First-principles data

isolated Cu adatom on Mo(110) under 1.5% biaxial tensile strain; r2SCAN+rVV10 (remark: this method missed its lab check on metal adatoms); adsorption energy relative to the free atom (negative = bound) -3.753 eV